DFT results

orthorhombic LaTaO4, Mo at the La position, 1 out of 4 by B3PW91 → theoretical gap between filled and empty levels 2.389 eV, net spin moment of the cell 3 μB, largest spin moment on one atom 2.502 μB
NaCrSe2 (R3m, #160), (11-20)-oriented surface, 9.3 Å thick by HSE06 hybrid DFT → net moment 0.75 μB/atom
LiYbPb, (11-20)-cut slab, thickness ~10 Å, Ag replacing the outermost Li atoms by DFT (PBEsol) → mean distance to the nearest neighbour 2.911 Å, height between the outermost atoms 7.551 Å, distance from a replaced site to the nearest atom of the rest of the film 2.836 Å
La2Rh3ZnP4 (P-4m2, #115), neutral Rh vacancy defect (5-fold site), 30-atom supercell by r2SCAN+SOC → density of states within about 0.4 eV of the Fermi level 0.341 states/eV per atom
BaCaAsF (P4/nmm), (101) surface, 8.4 Å film by PBEsol+D3(BJ) (remark: doubtful: it includes the strain energy of another functional's geometry) → surface energy 0.76 J/m2
YScFe2CGe2 (Cm, #8) by HSE06 hybrid DFT → theoretical band gap 0.00 eV
Mn2Co2SiGe (P-6m2) by MACE-MPA-0 (machine-learned potential) → elastic constant C44 43.89 GPa, Poisson's ratio (Hill average) 0.290, longitudinal speed of sound in a polycrystal 5.608 km/s, transverse speed of sound in a polycrystal 3.051 km/s, elastic Debye temperature 443.1 K
Ti2Nb2C3N (R-3m, #166), (11-20)-oriented surface, 4.6 Å thick by HSE06 hybrid DFT → theoretical band gap 0.00 eV